exit-channel complex of the gas-phase reaction Co(acac)2 + SiH2Cl2 → Co(acac)Cl + SiH2ClOC(CH3)(CHC(CH3)(O)), quartet; acac: acetylacetonate / ωB97X-D3(BJ) / relative entropy at 298 K and 1 bar (vs. separated reactants) -168.4 J/(mol K) / Co–Cl bond length (additional bond between the reactants) 2.36 Å / Mayer bond index of the additional Co–Cl bond joining the two reactants 0.47 / Hirshfeld partial charge summed over the first reactant's atoms 0.26 e / Nα − Nβ on the first reactant fragment 2.85
reactant-side complex (gas-phase protolysis, MoOCl2F2 + HF → MoOClF3 + HCl), in the singlet electronic state / ωB97X-D3(BJ) / relative entropy at 298 K and 1 bar (vs. separated reactants) -121.2 J/(mol K) / Hirshfeld partial charge summed over the first reactant's atoms -0.09 e
the reactant complex of the gas-phase protolysis Ta(CH3O)2(CH3)Cl2 + CH3OH → Ta(CH3O)3Cl2 + CH4, singlet / ωB97X-D3(BJ) / relative entropy at 298 K and 1 bar (vs. separated reactants) -159.6 J/(mol K) / Hirshfeld partial charge summed over the first reactant's atoms -0.20 e
ZrF4·CH3CH(CH3)OH adduct preceding gas-phase protolysis to Zr(CH3CH(CH3)O)F3 and HF, in the singlet electronic state / ωB97X-D3(BJ) / relative entropy at 298 K and 1 bar (vs. separated reactants) -155.7 J/(mol K) / Hirshfeld partial charge summed over the first reactant's atoms -0.26 e